Task: estimate the DFT (LDA) result for polar orthorhombic (Pca21) HfO2 with Na on 6.25% of the cation sites and compensating vacancies on 4.69% of the O sites (stress-free, one quasi-random Hf30Na2O61 cell, single domain, axis 1 the long one and 3 along the polarization as counted from fluorite) (remark: not checked against measurements; the polar phase is strongly distorted).
Answer: piezoelectric charge coefficient (d31) 16.3 pm/V, piezoelectric charge coefficient (d32) -8.2 pm/V, piezoelectric charge coefficient (d15) 5.3 pm/V and piezoelectric charge coefficient (d24) 15.2 pm/V

Q: What does HSE06 ΔSCF on r2SCAN+rVV10 geometries give for a W atom (in a molecule with no bond to the surface; bonded to 4 N) of intact adsorbed W(NtBu)2(NMe2)2 on α-cristobalite SiO2(101) with 4.9 single silanols per nm² (coverage 0.61 per nm²) (remark: its lab check passed, but had no case like this; its calibration, in a metal, may not carry over; less sure for a transition metal in a compound)?
A: The W 4f7/2 core ionization energy (relative to the vacuum level of the surface with no adsorbate, calibrated using one experimental peak) is 38.93 eV.

Task: estimate the PBEsol on rescaled r2SCAN geometries result for one P atom captured by the V monovacancy in VSi2 (space group P6222) (P surrounded by 8 Si and 4 V, one Si atom transferred from the Si to the V sublattice) (remark: not checked against measurements).
Answer: interstitial P–vacancy binding energy without zero-point correction (positive = attractive) 3.29 eV and Eb(P–vacancy) for interstitial P (positive = bound, incl. r²SCAN ZPE) 3.31 eV

Q: What does DFT-PBEsol give for Co at the Σ7 (321)[-111] symmetric tilt grain boundary in fcc Cu (substituting for Cu, 1.05 solute atoms per nm²) (remark: the solute's site lies off the boundary plane)?
A: The magnetic moment at the Co solute site is 1.29 μ_B.

Task: estimate the DFT (r2SCAN) result for an O atom (bonded to 1 In and 2 Ga; 2.68 Å from the defect) at interstitial H (charge -1; as H on metal; nearest metals Ga at 1.6 Å, Ga at 2.2 Å, Ga at 2.6 Å, In at 2.8 Å and Ga at 3.1 Å) in amorphous InGaO_x (In/Ga = 1/2) (remark: such values missed their lab check; a learned potential made the glass; usually not the lowest form at this charge).
Answer: ¹⁷O NMR quadrupolar coupling parameter C_Q 5.05 MHz and asymmetry ηQ of the quadrupole coupling tensor 0.26

Q: What does DFT (r2SCAN) give for the (P_Si + Y_Zr) complex in zircon-type ZrSiO4 (minimum-energy configuration at every charge state) (remark: the pair may not be bound; not checked against measurements)?
A: The relaxation volume for q = -2, EF at the VBM is 13.8 Å^3, the relaxation volume (charge state -2, electron reservoir at the CBM) is 5.0 Å^3, the gradient of formation energy against tensile biaxial strain, (001) plane, charge -2, p-type limit (EF at VBM) is -165 meV/%, the strain sensitivity of the defect formation energy under [100] uniaxial tensile stress, signed minimum over orientations (q = -2, Fermi level at VBM) is -81 meV/% and the max. dE_f/dε over orientations (uniaxial stress ∥ [100], tensile ε > 0, q = -2, EF = E_VBM) is -77 meV/%.

Task: estimate the ωB97M-V/SMD//B3LYP-D4 result for Si-O scission by H3PO4(aq) in Si(OH)3-OSn(OH)3 (Sn silicate cluster) (1 M etchant, 3 more waters treated explicitly, associative channel) (remark: this method missed its lab check; includes the metal's uptake of water; the metal may hold too few waters; forms with a further bridge, which can be much lower, were left out).
Answer: electronic energy of TS2 (H transfer) relative to the separated reactants -102.4 kJ/mol

Q: What does rev-vdW-DF2 give for the reaction Al(CH3)2ClI* + ZrI3* → Zr(CH3)I3* + Al(CH3)ClI* on Al-terminated D023-ZrAl3(110) (remark: this method puts whole depositions too far uphill)?
A: The reaction energy E_rxn, non-interacting separate adsorbates is -0.75 eV.

Task: estimate the result of a mean-field microkinetic model on RPBE//rev-vdW-DF2 (worse than guessing on published processes) for thermal ALD NiSi2 on an Si-terminated NiSi2 (111) substrate, with a Ni(C5H4C2H5)2 dose followed by a SiH3N(CH3)2 dose (doses: 10 Pa for 2 s then 100 Pa for 10 s, with 5 s purges) (remark: this model missed its lab check; growth from the precursor alone may be false; the model has no sink for the precursor's carbon, so any that stays limits growth; saturation is unsure, as dense layers rebuild the surface; no growth of NiSi2; that may be false, as this functional puts deposition too far uphill).
Answer: net growth per cycle (GPC) of Ni at 400 °C 0.00 atoms/nm² and net growth per cycle (GPC) of Si at 400 °C 0.00 atoms/nm²

Task: estimate the RPBE on rescaled rev-vdW-DF2 geometries result for Zr in place of one Mo atom in the top plane of the Mo(111) surface (remark: the same calculation in rev-vdW-DF2 missed its lab check on pure metals).
Answer: E_f(Zr_Mo) with respect to solid Zr and Mo -0.93 eV and ΔE_seg (this site minus the equivalent site at 5.2 Å depth) -1.05 eV

Q: What does r2SCAN ΔSCF give for a Sc_Ga center in GaSb (charge 0, atom: Sb with 3 Ga at 2.64 to 2.65 Å and 1 Sc at 2.81 Å, 2.8 Å from the defect) (remark: such values missed their lab check, which had only other elements; one k-point can split like atoms by about 0.3 eV)?
A: The EB(Sb 3d) − EB(Sb 3d, perfect crystal) is -0.29 eV, the initial-state contribution to the Sb 3d core-level shift relative to the perfect crystal is -0.35 eV and the final-state contribution to the Sb 3d core-level shift relative to the perfect crystal is 0.06 eV.

Task: estimate the DFT (r2SCAN) result for Ta in the symmetric tilt Σ3(112)/[1-10] GB of fcc Ir (area per solute atom of 0.72 nm²) (remark: only its sign was checked against measurements).
Answer: Rice-Wang ΔW_sep per solute, most favorable free-surface site on either side of the fracture (< 0 embrittling) -0.40 eV and segregation-induced change in ideal work of fracture per unit area, solute at its most stable site on either fracture surface -0.09 J/m²